hydroxylated α-Al2O3(0001), with 15.3 bridging OH per nm², C atom (in C4H12NSi; bonded to 3 H and Si; one of 2 alike) of the adsorbed product of the step O-H* + SiMe2(NMe2)2 → O-SiMe2(NMe2)* + HNMe2, coverage 0.73 per nm² / HSE06 ΔSCF on r2SCAN+rVV10 geometries (remark: not checked against measurements; the product may have lower forms) / carbon 1s core-level shift (CLS) vs. the C atom with 3 H and one Si as nearest neighbours in the free SiMe2(NMe2)2 molecule -0.92 eV
α-cristobalite SiO2(101) surface with 4.9 single silanol groups per nm², C atom (in a molecule with no bond to the surface; bonded to 3 H and N; one of 4 alike) of intact adsorbed SiMe2(NMe2)2, coverage 0.61 × 10¹⁴ cm⁻² / r2SCAN ΔSCF on r2SCAN+rVV10 geometries (remark: not checked against measurements) / carbon 1s core-level shift (CLS) vs. the C atom with 3 H and one N as nearest neighbours in the free SiMe2(NMe2)2 molecule 0.05 eV / initial-state C 1s binding-energy shift vs. C bound to 3 H and N in gas-phase bis(dimethylamino)dimethylsilane 0.65 eV / final-state effect on the carbon 1s binding energy shift measured from C with 3 H and one N as bonded neighbours in Me2Si(NMe2)2 vapour -0.60 eV
hydroxylated monoclinic HfO2(-111), with 2.3 terminal OH and 2.3 bridging OH per nm², C atom (bonded to 3 H and C) of intact adsorbed EtCOOH, coverage 0.76 per nm² / r2SCAN ΔSCF on r2SCAN+rVV10 geometries (remark: not checked against measurements; at best metastable, as a reacted form is lower) / core-level C 1s binding-energy shift (relative to C bonded to 3 H and C in gaseous EtCOOH) -0.56 eV / initial-state part of the C 1s shift (relative to C bonded to 3 H and C in gaseous EtCOOH) 0.64 eV / final-state (screening) part of the C 1s shift (relative to C bonded to 3 H and C in gaseous EtCOOH) -1.20 eV
uncovered (0001) face of ruthenium, C atom (in C6H6N; bonded to N and 2 C) of the adsorbed product of the step aniline → NHPh* + H* (aniline dissociates at a bond to H), coverage 0.99 × 10¹⁴ cm⁻² / r2SCAN ΔSCF on r2SCAN+rVV10 geometries (remark: not checked against measurements; the product may have lower forms) / core-level C 1s binding-energy shift (relative to C bonded to N and 2 C in gaseous aniline, after adding the adsorbate-free surface's work function) -0.81 eV / initial-state part of the C 1s shift (relative to C bonded to N and 2 C in gaseous aniline, after adding the adsorbate-free surface's work function) 2.14 eV / final-state (screening) part of the C 1s shift (relative to C bonded to N and 2 C in gaseous aniline, after adding the adsorbate-free surface's work function) -2.95 eV
bare NiAl(110) surface, C atom (bonded to 2 H and C, and to Ni of the surface; one of 2 alike) of intact adsorbed C2H4, coverage 1.08 × 10¹⁴ cm⁻² / RPBE ΔSCF on r2SCAN+rVV10 geometries (remark: not checked against measurements) / C 1s CLS (reference: C bonded to 2 H and C in C2H4 gas, adsorbate-free surface WF added) -2.21 eV
bare RuAl(110), C atom (bonded to 3 H and B) of intact adsorbed BMe3, coverage 1.00 per nm² / PBEsol ΔSCF on r2SCAN+rVV10 geometries (remark: not checked against measurements) / core-level C 1s binding-energy shift (relative to C bonded to 3 H and B in gaseous BMe3, after adding the adsorbate-free surface's work function) -1.76 eV
hydroxylated (-111) surface of monoclinic ZrO2 with 4.5 bridging OH groups per nm², C atom (in CH3O3S; bonded to 3 H and S) of the adsorbed product of the step OH* + MeSO3H → O3SMe* + H2O, coverage 0.75 × 10¹⁴ cm⁻² / PBEsol ΔSCF on r2SCAN+rVV10 geometries (remark: not checked against measurements; the product may have lower forms) / C 1s XPS chemical shift vs. gas-phase CH3SO3H (C bonded to 3 H and S) -1.07 eV
4H-SiC, substitutional zirconium impurity at the silicon site (Zr_Si), 4H polytype, charge 0, on the Si site with 4 C at 1.88 to 1.89 Å, atom: C with 4 Si at 1.91 to 1.93 Å and 1 Zr at 3.01 Å, 3.0 Å from the defect / HSE06 ΔSCF on r2SCAN geometries (remark: such values missed their lab check) / C 1s binding energy shift with respect to the corresponding site in the pristine bulk 0.24 eV / C 1s core-level binding energy shift relative to the average over C sites in the perfect crystal 0.27 eV
Si(100)-(2×1), with one H on each dimer atom, C atom (in C3H7Cl2Si; bonded to 2 H and 2 C) of the adsorbed product of the step Si-H* + Si(nPr)Cl3 → Si-Si(nPr)Cl2* + HCl, coverage 0.85 per nm² / PBEsol ΔSCF on r2SCAN+rVV10 geometries (remark: not checked against measurements; the product may have lower forms) / core-level C 1s binding-energy shift (relative to C bonded to 2 H and 2 C in gaseous Si(nPr)Cl3) -1.56 eV
uncovered (111) face of iridium, C atom (bonded to 3 H and C; one of 2 alike) of intact adsorbed acetone, coverage 0.98 × 10¹⁴ cm⁻² / r2SCAN ΔSCF on r2SCAN+rVV10 geometries (remark: not checked against measurements) / core-level C 1s binding-energy shift (relative to C bonded to 3 H and C in gaseous acetone, after adding the adsorbate-free surface's work function) -0.84 eV / initial-state part of the C 1s shift (relative to C bonded to 3 H and C in gaseous acetone, after adding the adsorbate-free surface's work function) 1.65 eV / final-state (screening) part of the C 1s shift (relative to C bonded to 3 H and C in gaseous acetone, after adding the adsorbate-free surface's work function) -2.49 eV
bare MgO(100) surface, C atom (bonded to 2 H, N and C; one of 4 alike) of intact adsorbed Zr(NEtMe)4, coverage 0.71 × 10¹⁴ cm⁻² / HSE06 ΔSCF on r2SCAN+rVV10 geometries (remark: not checked against measurements) / core-level C 1s binding-energy shift (relative to C bonded to 2 H, N and C in gaseous Zr(NEtMe)4) -0.71 eV
uncovered (110) face of molybdenum, C atom (bonded to 3 H and Al, and to Mo of the surface) of intact adsorbed AlMe2(OiPr), coverage 0.89 × 10¹⁴ cm⁻² / RPBE ΔSCF on r2SCAN+rVV10 geometries (remark: not checked against measurements; at best metastable, as a reacted form is lower) / C 1s BE shift referenced to C with 3 H and one Al as bonded neighbours in Me2Al(OiPr) vapour, after addition of the adsorbate-free substrate's work function -1.60 eV
amorphous Si2N2O with 1.7 NH2, 3.4 OH and 3.4 NH per nm², C atom (in C5HF6O2, which has no bond to the surface; bonded to O and 2 C; one of 2 alike) of reacted hexafluoroacetylacetone (enol) (split into C5HF6O2 (with no bond to the surface) and H (on N)), coverage 0.85 × 10¹⁴ cm⁻² / r2SCAN ΔSCF on r2SCAN+rVV10 geometries (remark: not checked against measurements; one small patch, and a learned potential made the glass; the surface is metastable, as it has a lower form; other products may be lower) / C 1s binding energy shift relative to C bonded to O and 2 C in gas-phase Hhfac (heavy-atom neighbors at 1.31, 1.36 and 1.52 Å) -2.60 eV / initial-state part of the C 1s shift (relative to C bonded to O and 2 C in gaseous Hhfac, 1.31, 1.36 and 1.52 Å from its heavy neighbours) -1.63 eV / final-state (screening) part of the C 1s shift (relative to C bonded to O and 2 C in gaseous Hhfac, 1.31, 1.36 and 1.52 Å from its heavy neighbours) -0.97 eV
bare TiN(100), C atom (bonded to H, O and 2 C) of intact adsorbed AlMe2(OiPr), coverage 0.86 per nm² / r2SCAN ΔSCF on r2SCAN+rVV10 geometries (remark: not checked against measurements; the hole is probably overscreened in this small cell) / core-level C 1s binding-energy shift (relative to C bonded to H, O and 2 C in gaseous AlMe2(OiPr), after adding the adsorbate-free surface's work function) -1.31 eV / final-state (screening) part of the C 1s shift (relative to C bonded to H, O and 2 C in gaseous AlMe2(OiPr), after adding the adsorbate-free surface's work function) -1.70 eV
uncovered (110) face of tungsten, C atom (bonded to H and 2 C, and to 2 W of the surface; one of 2 alike) of intact adsorbed (2,4-dimethylpentadienyl)(ethylcyclopentadienyl)ruthenium, coverage 0.88 × 10¹⁴ cm⁻² / r2SCAN ΔSCF on r2SCAN+rVV10 geometries (remark: not checked against measurements; partly dissociated, with a bond stretched by over 18%) / core-level C 1s binding-energy shift (relative to C bonded to H, 2 C and Ru in gaseous Ru(EtCp)(dmpd), 1.43, 1.43 and 2.19 Å from its heavy neighbours, after adding the adsorbate-free surface's work function) -0.58 eV / initial-state part of the C 1s shift (relative to C bonded to H, 2 C and Ru in gaseous Ru(EtCp)(dmpd), 1.43, 1.43 and 2.19 Å from its heavy neighbours, after adding the adsorbate-free surface's work function) 1.87 eV / final-state (screening) part of the C 1s shift (relative to C bonded to H, 2 C and Ru in gaseous Ru(EtCp)(dmpd), 1.43, 1.43 and 2.19 Å from its heavy neighbours, after adding the adsorbate-free surface's work function) -2.45 eV
uncovered (111) face of copper, C atom (in C6H15InN; bonded to 2 H, N and C) of reacted (3-dimethylaminopropyl)dimethylindium (split into C6H15InN (on Cu) and CH3 (on Cu)), coverage 1.14 × 10¹⁴ cm⁻² / RPBE ΔSCF on r2SCAN+rVV10 geometries (remark: not checked against measurements; other products may be lower) / core-level C 1s binding-energy shift (relative to C bonded to 2 H, N and C in gaseous InMe2(dmp), after adding the adsorbate-free surface's work function) -1.01 eV